First-principles data

We ran HSE06 on H interstitial near the m-HfO2(001)/a-SiO2 interface (2.3 Å into the monoclinic HfO2 from interface 2, bonded to 1 O at charge +1, bonded to 2 Hf at charge -1) (remark: one site in one model; one charge is only metastable; its depth differs with its charge; this method missed its lab check; includes rebonding) and found that its unrelaxed (vertical) level for charge 0→+1, measured up from the VBM of monoclinic HfO2 is 0.81 eV, its ionic relaxation energy in charge state +1 after a vertical transition from charge state 0 is 5.62 eV and its ΔQ = (Σ m_i ΔR_i²)^½ between charge states +1 and 0 is 3.9 amu^½ Å.